## VNiPt2 [Pmmn], (001) surface, no spin
DFT-r2SCAN results
γ_surf: 1.99 J m-2

## CsLiWSe4 [I-4]
r2SCAN+rVV10 results
mass density: 4.92 g/cc
crystal binding energy relative to isolated atoms: 4.00 eV/atom

## tetragonal praseodymium ruthenium silicide PrRu2Si2 [P4/nmm, No. 129], (001) facet
DFT-r2SCAN results
γ_surf: 1.61 J m-2

## tetragonal barium lanthanum nickel oxide BaLa2NiO5 [P-421m, No. 113]
r2SCAN+U+rVV10 results
net magnetization: 0.00 μ_B/atom

## Lu7ScHf6N14 [R-3]
DFT-PBEsol results
phonon-limited electrical resistivity at 300 K in the lowest-resistivity direction: 10.77 μΩ-cm
ratio of the largest to the smallest principal resistivity: 1.02
ρ_ph(77 K) from Ziman's resistivity formula: 0.91 μΩ-cm
temperature coefficient of resistivity (TCR) due to electron-phonon scattering at 300 K: 0.469 % per K
τ_Drude(300 K): 11.8 fs
unscreened plasma energy ħω_p calculated with the PBEsol functional: 6.16 eV

## tetragonal Zr2AlSiTe2 [P-4m2, No. 115]
DFT-r2SCAN results
ΔH_f: -0.79 eV/atom

## tetragonal magnesium gallium telluride MgGa2Te4 [I-4, No. 82]
r2SCAN+rVV10 results
shallow-donor binding energy in the hydrogenic effective-mass approximation: 54.1 meV
a_B* of a hydrogen-like donor: 13.0 Å
static dielectric constant for point-charge screening: 10.3

## cubic cobalt ruthenium silicide CoRu3Si4 [Im-3m, No. 229], (211) facet
DFT-r2SCAN results
workfunction: 4.82 eV